Computed values

At the r2SCAN+SOC level, Cd_Mg in MgZr₂N₃ (Pnma, orthorhombic) (substitution level 1/8) (remark: doubtful: it includes the strain energy of another functional's geometry) shows an energy of substitution of 3.32 eV. According to r2SCAN+rVV10, a sheet of CoTeS (P3m1) (2 layers) (remark: doubtful) has a work function φ of 4.63 eV. At the DFT (PBEsol) level, F_O (next to 1 Nb) in Li₂TaNbO₆ (Pmm2, orthorhombic) (substitution level 1/18) shows a cell length a of 3.942 angstrom, a cell length b of 7.858 angstrom, a c of 4.011 angstrom, an average distance from the dopant atom to the nearest neighboring atom of 2.075 angstrom and a volume change per atom of 0.623 %. At the optB86b-vdW level, neutral Ta_Si in Ta₄CoSi (I422, tetragonal) (simulation box of 24 atoms) shows a DOS within ~0.4 eV of EF of 0.861 states/eV per atom. According to r2SCAN meta-GGA, MgPtO₃ (R3c, rhombohedral) has a cell length a of 5.150 angstrom and a c of 13.74 angstrom. According to r2SCAN meta-GGA, In₅As₄Sb (I4̄, tetragonal) has an enthalpy of formation of -0.36 eV atom⁻¹. According to r2SCAN+rVV10, SrCaCu₂P₂(112̄0) (P3̄m1, trigonal) (film 4.0 angstroms in thickness) has a conduction band minimum below the vacuum level of 2.51 eV. At the r2SCAN meta-GGA level, a (110) film of MoMn2Al (about 8 Å thick) (remark: doubtful) shows a work function φ of 4.69 eV. At the HSE03 level, Ta₁₀W(001) (C2/m, monoclinic) (film 6.2 angstroms in thickness) shows a work function φ of 3.74 eV. At the r2SCAN+SOC level, a neutral Se vacancy (site 2 of 3) in La8Ge3Se5 (R-3m) (32-atom cell, from the pure elements) (remark: doubtful: it includes the strain energy of another functional's geometry) shows a formation enthalpy of 5.38 eV. At the r2SCAN+SOC level, Ta₈Nb(110) (I4/mmm, tetragonal) (film 13.9 angstroms in thickness) shows a work function φ of 4.83 eV. At the r2SCAN meta-GGA level, neutral Nᵢ in Hf₆O (P3̄1m, trigonal) (supercell of 28 atoms, under hafnium-rich conditions) (remark: doubtful) shows a formation enthalpy of -3.93 eV. At the MACE-MPA-0 (machine-learned potential) level, Ga₄Ta₃NbO₁₆ (C2, monoclinic) shows a compression modulus of 182 GPa. According to r2SCAN meta-GGA, Zn_Fe in FeIr₄ (C2/m, monoclinic) (substitution level 1/6) has an energy of substitution of 0.10 eV. At the HSE06 hybrid DFT level, VAu₈(001) (I4/mmm, tetragonal) (film 6.0 angstroms in thickness) (remark: not the ground state) shows a DOS within ~0.2 eV of EF of 0.334 states/eV per atom, a spin polarization around the Fermi energy of 5.31 % and a largest on-site spin moment of 2.672 μB. At the DFT-LDA level, O_S (site 4 of 7) in In₈SeS₇ (Pm, monoclinic) (substitution level 1/14) (remark: doubtful: it includes the strain energy of another functional's geometry) shows an energy of substitution of -1.16 eV. According to rVV10, Ge2TeSe (P2/m) has a V/N of 27.8 Å^3/atom. At the DFT-LDA level, a thin film exposing the (101̄0) face of Ca₂YGa₆ (approximately 13 Å in thickness, {11-20}-oriented in the parent hexagonal frame, scandium in place of the outermost calcium) shows a DOS within ~0.2 eV of EF of 0.586 states/eV per atom. According to DFT-LDA, C_B in CrB-type MnB (doped with 25% carbon) has a DOS within ~0.4 eV of EF of 0.707 states/eV per atom, a spin polarization around the Fermi energy of 16.13 %, a cell spin magnetic moment of 6.189 μB and a largest on-site spin moment of 1.579 μB. At the r2SCAN meta-GGA level, MnCoPtAl (F4̄3m, cubic) shows a cell length a of 5.961 angstrom, a calculated density of 10.53 g/cc, a mean nearest-neighbour (NN) spacing of 2.581 angstrom and a minimum atomic pair distance r_min of 2.581 angstrom. At the PBEsol+DMFT level, Co₂Ni₃Cu (P3̄m1, trigonal) shows a maximum dynamically screened moment of a d shell in the paramagnetic state of 1.039 μB, a max. instantaneous d moment of 1.668 μB and a QP mass enhancement of 2.512. At the DFT (PBEsol) level, a neutral H interstitial in AuCu7Sn8 (P2/m) (32-atom cell, from the pure elements) shows a formation enthalpy of 0.68 eV. According to r2SCAN meta-GGA, LiPoO₂Br(001) (P2₁/m, monoclinic) (film 14.3 angstroms in thickness) has a conduction band minimum below the vacuum level of 3.91 eV. At the PET-OMAD-S (machine-learned potential) level, La₈Al₂Ge (C2/m, monoclinic) shows a compression modulus of 41 GPa. According to r2SCAN+SOC, InAl₄P₃Sb₂ (R3m, rhombohedral) has an electron effective mass m* of 0.38 m_0. At the HSE06 hybrid DFT level, the (100) surface of GdCuO3 (Pnma) (12.5 Å film) shows a theoretical electronic band gap of 1.47 eV. At the DFT (PBEsol) level, the (100) surface of HoSF (P4/nmm) (3.7 Å film) shows a mean nearest-neighbour (NN) spacing of 2.431 angstrom, a film thickness (nucleus to nucleus) of 2.936 angstrom and a minimum atomic pair distance r_min of 2.333 angstrom. According to rigid-ion Morse (force field), Sr₂ZrSnO₆ (P2₁/c, monoclinic) has a frequency of the lowest Γ-point optical mode (negative values denote imaginary frequencies) of 82.96 1/cm. According to TM, TaMo₃C₂N₂ (P6̄m2, hexagonal) has a DOS within ~0.2 eV of EF of 0.250 states/eV per atom. According to SevenNet-l3i5 (machine-learned potential), Te_Mg in MgC₂ (P4₂/mnm, tetragonal) (substitution level 1/8) has an energy of substitution of 3.34 eV. At the DFT (PBEsol) level, LiCrSe₂(112̄0) (R3̄m, rhombohedral) (film 3.7 angstroms in thickness) shows a γ_surf of 0.60 J/m². At the HSE06 hybrid DFT level, a (001) film of Ag4Cu (about 11 Å thick ({103} on the underlying tetragonal axes), with Zn for the outermost Ag) shows a work function φ of 4.08 eV.